Task: estimate the DFT (PBEsol) result for Cr6CuPt in Pm-3 (1 + 1 superlattice).
Answer: computed band gap 0.00 eV

Task: estimate the HSE06 hybrid DFT result for Au2Ga in Pnma.
Answer: computed band gap 0.00 eV

Task: estimate the HSE03 result for Ti6SnPb in P-3 ((3,3) superlattice).
Answer: computed band gap 0.00 eV

Task: estimate the r2SCAN meta-GGA result for Au2NiRhO4 in R-3m (1 + 1 superlattice).
Answer: computed band gap 0.00 eV

Q: What does HISS give for a sheet of BSe (two layers, turned 180°, Se over Se)?
A: The computed band gap is 3.81 eV.

Q: What does DFT (PBEsol) give for PdRu in P-3m1 (4 + 4 superlattice)?
A: The computed band gap is 0.00 eV.

Task: estimate the DFT-LDA result for Ti2HfTaC2N2 in Cm ((1,1) superlattice).
Answer: computed band gap 0.00 eV

Q: What does v2-sregTM give for a two-dimensional crystal of PbZnSeTe (2L, θ = 180°, Se atop Zn)?
A: The computed band gap is 1.12 eV.

Q: What does r2SCAN+rVV10 give for Ga4Se4TeS in Imm2 ((1,1) superlattice)?
A: The computed band gap is 2.02 eV.

Q: What does HSE06+D3(BJ) give for ZrTiS4 in P2/m?
A: The computed band gap is 1.02 eV.

Task: estimate the r2SCAN+SOC result for HfLi2AgAuHg in Pm ((1,1) superlattice).
Answer: computed band gap 0.00 eV

Q: What does HSE06 hybrid DFT give for La2SeSF2 in P4mm (1 + 1 superlattice)?
A: The computed band gap is 2.14 eV.